r²SCAN+rVV10 shifted to the HSE06 gap predicts that CsCuS3 in C2/c has a refractive index n (λ → ∞) of 2.44, an ε<sub>∞</sub> of 5.95, an optical constant n at 589 nm of 2.79, a long-wavelength Δn of 0.536, a 589 nm birefringence of 0.674 and a lowest photon energy with direct absorption coefficient α<sub>dir</sub> ≥ 1 μm⁻¹ of 2.17 eV. r²SCAN+U predicts that SrV<sub>2</sub>O(PO<sub>4</sub>)<sub>2</sub> in Pnma has a magnetic moment of 0.29 μB/atom.